DFT results

According to HSE06 + transition-state theory with r2SCAN prefactors, oxygen vacancy in amorphous InGaZnO$_4$ (168-atom sample no. 6) (remark: a learned potential made the glass; not checked against measurements) has a log10 of the defect diffusion coefficient in cm²/s for charge state +2 at 100 °C of -19.7, a log10 of the defect diffusion coefficient in cm²/s for charge state +2 at 200 °C of -15.8, a log10 of the defect diffusion coefficient in cm²/s for charge state +2 at 300 °C of -13.3 and a log10 of the defect diffusion coefficient in cm²/s for charge state +2 at 400 °C of -11.6.